Computed values

MACE-MPA-0 (machine-learned potential) run on Pd3PtSi2 (I-42d) finished: Debye temperature from elastic wave velocities = 288.2 K
GGA-PBEsol run on Nb11Cu (Immm) finished: Debye temperature from elastic wave velocities = 257.7 K
GGA-PBEsol run on Zr3MoW2Si3 (Amm2) finished: Debye temperature from elastic wave velocities = 422.8 K
GGA-PBEsol run on NbW2Si6 (C222) finished: Debye temperature from elastic wave velocities = 602.1 K
GGA-PBEsol run on Pb4CdS5 (I4/m) finished: Debye temperature from elastic wave velocities = 221.8 K
GGA-PBEsol run on Y2PdCd (P4/mmm) finished: Debye temperature from elastic wave velocities = 239.1 K
PET-OMAD-S (machine-learned potential) run on Rb2LaBiTe2S2 (P2/m) finished: Debye temperature from elastic wave velocities = 173.4 K
GGA-PBEsol run on BaZnSbH (P3m1) finished: Debye temperature from elastic wave velocities = 275.7 K
GGA-PBEsol run on Na4ZnAs2 (R-3m) finished: Debye temperature from elastic wave velocities = 219.8 K
GGA-PBEsol run on Zn2GeTe4 (I-42m) finished: Debye temperature from elastic wave velocities = 191.7 K
GGA-PBEsol run on MoRu2Al (P4/mmm) finished: Debye temperature from elastic wave velocities = 504.9 K
GGA-PBEsol run on KAgAcScSe4 (P2/m) finished: Debye temperature from elastic wave velocities = 202.4 K
GGA-PBEsol run on IrPd2Al4 (Cmmm) finished: Debye temperature from elastic wave velocities = 410.5 K
GGA-PBEsol run on KMgCuS2 (P2/c) finished: Debye temperature from elastic wave velocities = 237.0 K
HSE run on TiAuGa2 (P4/mmm) finished: Debye temperature from elastic wave velocities = 298.6 K
PET-MAD-S 1.6 (machine-learned potential) run on Cu2HgGeTe3Se (Cm) finished: Debye temperature from elastic wave velocities = 196.2 K